Computed values

MgSc4Al6O16 (space group P2/c); r2SCAN meta-GGA; formation energy per atom -3.45 eV/atom
CuIn11W12O48 (space group Cm); r2SCAN+U; formation energy per atom -2.04 eV/atom
CrMo4Ge3 (space group I4/mcm, #140); r2SCAN meta-GGA; formation energy per atom -0.11 eV/atom
MoTa3PtBi11O28 (space group P1, #1); r2SCAN meta-GGA; formation energy per atom -1.77 eV/atom
WCuRbCs2SeS4 (space group P21/m, #11); DFT (PBEsol); formation energy per atom -0.88 eV/atom
BPH (space group P3m1); r2SCAN meta-GGA; formation energy per atom -0.32 eV/atom
Ca3AgAlAs2Se2 (space group P21/c); HSE06 hybrid DFT; formation energy per atom -1.40 eV/atom
CdRb2O2 (space group P2/c, #13); r2SCAN meta-GGA; formation energy per atom -1.22 eV/atom
Bi2Na3O6 (space group P2, #3); r2SCAN meta-GGA; formation energy per atom -1.37 eV/atom
CrTaO4 (space group Pbcn); r2SCAN meta-GGA; formation energy per atom -2.84 eV/atom
Sc6Nb2C7H (space group Fm-3m, #225); r2SCAN meta-GGA; formation energy per atom -0.72 eV/atom
HfGa2TeSe3 (space group P3m1, #156); r2SCAN+rVV10; formation energy per atom -0.94 eV/atom
TlS (space group Immm, #71); r2SCAN+rVV10; formation energy per atom -0.23 eV/atom [observed: TlS (I4/mcm): formation enthalpy -52.72 kJ/mol, or -0.2732 eV/atom (298 K)]
Sn4CoV (space group P4/nbm, #125); r2SCAN meta-GGA; formation energy per atom 0.05 eV/atom
Tm5Te8 (space group R-3m, #166); r2SCAN+rVV10; formation energy per atom -1.50 eV/atom
Ge3Si (space group P3m1); r2SCAN meta-GGA; formation energy per atom 0.02 eV/atom
V4Sc2AgKO14 (space group Pc, #7); HSE06 hybrid DFT; formation energy per atom -2.59 eV/atom
LiGeTaWO8 (space group P-421m, #113); r2SCAN meta-GGA; formation energy per atom -2.44 eV/atom
ZnMg2SeS2 (space group Cmc21, #36); HSE06 hybrid DFT; formation energy per atom -1.32 eV/atom
Cs6Ag3Ta2SbTe12 (space group Cc); r2SCAN+rVV10; formation energy per atom -0.71 eV/atom
Na2SiTeSe2 (space group Cmc21, #36); r2SCAN+rVV10; formation energy per atom -0.82 eV/atom
Sr4La2Fe2Ga2O13 (space group Cmmm); r2SCAN+U; formation energy per atom -2.81 eV/atom
Mg8PbSi7F48 (space group R-3, #148); r2SCAN meta-GGA; formation energy per atom -3.50 eV/atom
InCdI3 (space group Pmma, #51); optB88-vdW; formation energy per atom -0.53 eV/atom
Pr3CBr5 (space group C2/m, #12); r2SCAN+rVV10; formation energy per atom -1.73 eV/atom
PbHf12Ge5C6 (space group P-62m, #189); r2SCAN meta-GGA; formation energy per atom -0.85 eV/atom
SrBa2As2 (space group P21/c, #14); r2SCAN+rVV10; formation energy per atom -1.29 eV/atom
aragonite CaCO3 (space group Pnma, #62); r2SCAN meta-GGA; formation energy per atom -2.43 eV/atom [observed: formation enthalpy -1207.1 kJ/mol (aragonite, 298 K)]
Al2RbCs2AsSe3 (space group P21/m, #11); r2SCAN+rVV10; formation energy per atom -1.20 eV/atom
Ba2OTe (space group P4/nmm); HSE06 hybrid DFT; formation energy per atom -2.35 eV/atom
SnSe2 (space group Pca21, #29); r2SCAN+rVV10; formation energy per atom -0.37 eV/atom [observed: SnSe2 (P-3m1): formation enthalpy -125 kJ/mol (298 K)]
ordered Mg0.25Hg0.75Te (space group P-43m, #215); r2SCAN+rVV10; formation energy per atom -0.36 eV/atom